Calculated properties

Task: estimate the ωB97M-V//r²SCAN+rVV10 result for the reaction AlCl3* + TMEDA(g) → AlCl3(TMEDA)* (TMEDA = tetramethylethylenediamine) at a top Al atom (originally bonded to 3 O) on bare α-Al2O3(0001) (1.37 nm² cell) (remark: not checked against measurements; a state may be metastable).
Answer: reaction energy ΔE for taking up the ligand 1.24 eV

Task: estimate the RPBE//r²SCAN+rVV10 result for the reaction Al* + F* + Ga(NMe2)3(g) → Al(NMe2)* + GaF(NMe2)2(g) at a top Al atom (originally bonded to 5 F) on α-AlF3(01-12) at its fivefold site (1.92 nm² cell) (remark: not checked against measurements; a state may be metastable).
Answer: reaction energy ΔE for taking up the ligand 0.94 eV

Task: estimate the rev-vdW-DF2//r²SCAN+rVV10 result for the reaction Hf(acac)3* + F* + Sn(acac)2(g) → Hf(acac)4* + SnF(acac)(g) at a top Hf atom (originally bonded to 5 F and 1 O) on amorphous HfO2 with 6.7 F per nm² (1.19 nm² cell) (remark: not checked against measurements; a state may be metastable; crowded by its periodic images; one patch of a glass that a learned potential made; the surface is metastable, as it has a lower form).
Answer: reaction energy ΔE for taking up the ligand 0.11 eV

Task: estimate the RPBE//r²SCAN+rVV10 result for the reaction GaCl3(NH3)* + NH3(g) → GaCl3(NH3)2* at a top Ga atom (originally bonded to 3 O) on pristine β-Ga2O3(010) (1.37 nm² supercell) (remark: not checked against measurements; a state may be metastable; the surface is metastable, as it has a lower form).
Answer: reaction energy ΔE for taking up the ligand -0.37 eV